1. excess chlorine atom in a-W₄N, mean over cells: DFT (r2SCAN) (remark: not checked against measurements; a most stable site has a host atom moved to another place, and a lower one may have been missed; a learned potential made the glass) ZPE correction to E_s at the most stable site from Cl₂ gas 0.04 eV